DFT results

Calculations on the (112̄0) face of Si₂CGe [P3m1] (6.9 Å film) with GGA-PBE yield an electron affinity of 4.3 eV.
Calculations on the (010) face of Ga₄AlAs₅ [Cm] (6.1 Å film) with PBE0@PBE yield a computed band gap of 1.6 eV. Experimentally, Al0.2Ga0.8As (alloy, F-43m) has a band gap of 1.7 eV (film, host layers of quantum well solar cell).